Calculated properties

rev-vdW-DF2 predicts that β-PbO (Pbcm) has a barrier to sliding of 3.06 meV/Å² and a barrier to sliding, at the harder gap if there are two of 3.06 meV/Å².